Simulation summary

At the SevenNet-l3i5 (machine-learned potential) level, Pd4SiGe3 (space group Pm) shows a GH of 26.22 GPa and an isotropic Young's modulus in the Voigt–Reuss–Hill (VRH) scheme of 73.40 GPa.
At the WC level, B2NAs (space group P-4m2) (-1.5% uniaxial strain along [001]) shows an energy relative to the unstrained structure of 2.599 meV per atom and a longitudinal stress in uniaxial tension (+) or compression (−) of -5.866 GPa.
At the WC level, the Fe-Pt-Ni compound Fe3PtNi8 (space group C2/m) shows a net spin moment of 1.2 μ_B/atom.
At the r2SCAN meta-GGA level, Al2NP (space group Cm) shows a reciprocal of the direction-averaged inverse hole effective mass of 0.456 m0.
According to PET-OMat-S (machine-learned potential), MgP2Cr2O10 (space group P1) has a cell volume per atom of 12 A^3/atom.
According to rigid-ion Morse (force field), MgSiO3 ilmenite (+3% biaxial strain in (0001), no Poisson relaxation) has an energy relative to the unstrained structure of 23.05 meV per atom and a ⟨σ∥⟩ (tension positive) of 11.79 GPa.
At the PBE+D3(BJ) level, Li2TiWF12 (space group R-3m) shows an E_form of -3.0 eV/atom.
According to DFT (PBE), cesium strontium arsenide (Cs5Sr2As3) (space group I4/mmm) (+0.75% biaxial strain parallel to (100)) has an energy relative to the unstrained structure of 0.327 meV per atom and a ⟨σ∥⟩ (tension positive) of 0.179 GPa.
At the PET-OMat-S (machine-learned potential) level, a 2D slab of cadmium zinc chloride (CdZnCl4) shows a lowest optical-branch frequency at the BZ center (negative for an imaginary mode) of 52.44 cm-1.
According to r2SCAN meta-GGA, Zn2SnGeO6 (space group R3) (+1.5% biaxial strain parallel to (0001)) has a calculated band gap of 1.7 eV.
According to GFN1-xTB (tight binding), niobium molybdenum sulfide (NbMo3S8) (space group P-6m2) (+1.5% strain along the [0001] axis, no transverse cell relaxation) (remark: doubtful: it relaxed to a cell whose proportions differ from the given one's by over 8%) has a DOS within ~0.4 eV of EF of 0.228 states/eV per atom, an energy relative to the unstrained structure of 1.005 meV per atom and a longitudinal stress in uniaxial tension (+) or compression (−) of 1.181 GPa.
According to MACE-MPA-0 (machine-learned potential), hexagonal WSi2 (space group P6222) has an E_form of -0.3 eV/atom. In experiments on WSi2 (MoSi2-type, C11b, I4/mmm), the formation enthalpy is -92 kJ/mol (298 K).